DFT results

According to r2SCAN+U, Cu₃NiO(PO₄)₂ [P2₁/c] has a 11 component of the elastic stiffness tensor in Voigt notation of 261 GPa, a 12 component of the elastic stiffness tensor in Voigt notation of 75.5 GPa, a 13 component of the elastic stiffness tensor in Voigt notation of 89.3 GPa, a 22 component of the elastic stiffness tensor in Voigt notation of 182 GPa, a 23 component of the elastic stiffness tensor in Voigt notation of 84.2 GPa and a 33 component of the elastic stiffness tensor in Voigt notation of 194 GPa.
According to r2SCAN, Mg₄NiSb [Immm] has a ρλ along the worst axis of 29.7 ×10⁻¹⁶ Ω m².
According to r2SCAN, PdAg [C2/m] has a formation energy per atom of -0.07 eV per atom.
According to r2SCAN, NiPtAu2Sn6 [P21/c] has an occupation n_3d per Ni atom of 8.9, an occupied Ni 3d band centre relative to EF of -2.17 eV, an occupation n_5d per Pt atom of 9.0, an occupied Pt 5d band centre relative to EF of -3.75 eV, an occupation n_5d per Au atom of 9.6 and an occupied Au 5d band centre relative to EF of -5.08 eV.
At the r2SCAN level, Nd2Zn17 [R-3m] shows an occupation n_5d per Nd atom of 3.3, an occupied Nd 5d band centre relative to EF of -2.07 eV, an occupation n_3d per Zn atom of 10 and an occupied Zn 3d band centre relative to EF of -7.70 eV.
According to r2SCAN, the Mössbauer signal from 193Ir nuclei in Ti₅Ir₆In [Cmmm] has a mean isomer shift δ with respect to metallic iridium of 0.91 mm/s.
According to r2SCAN, InAlN2 [Pmc21] has a 44 component of the elastic stiffness tensor in Voigt notation of 79.8 GPa, a 55 component of the elastic stiffness tensor in Voigt notation of 76.7 GPa and a 66 component of the elastic stiffness tensor in Voigt notation of 74.9 GPa.
According to HSE06, RbKSrH₄ [I4mm] has a calculated electronic band gap of 4.06 eV.
According to r2SCAN, Ni₁₄CuSn [Amm2] has an occupation n_5p per Sn atom of 3.2 and an occupied Sn 5p band centre relative to EF of -4.97 eV.
At the r2SCAN+rVV10 level, C₇H₉ClO₃ [P2₁] shows a nearest-neighbour bond length d(H–O) of 0.97 Å, a nearest-neighbour bond length d(C–H) of 1.08 Å, a nearest-neighbour bond length d(C–O) of 1.23 Å, a smallest carbon–carbon separation d_min of 1.34 Å and a nearest-neighbour bond length d(C–Cl) of 1.72 Å.
At the r2SCAN level, Ca₂CoGa₄Ge₂ [I4/mmm] shows a shear modulus μ of 40.7 GPa, a modulus of elasticity in tension of 103 GPa, a lateral contraction ratio ν of 0.26, a D_calc of 5.49 g/cm3, a bulk modulus of 70.5 GPa and a Ranganathan–Ostoja-Starzewski anisotropy index of 0.11.
At the r2SCAN level, CaAg(SeO₃)₂ [C2/c] shows an occupation n_4d per Ag atom of 9.4, an occupied Ag 4d band centre relative to the VBM of -3.25 eV, an occupation n_4p per Se atom of 2.1, an occupied Se 4p band centre relative to the VBM of -5.28 eV, an occupation n_2p per O atom of 4.9 and an occupied O 2p band centre relative to the VBM of -3.17 eV.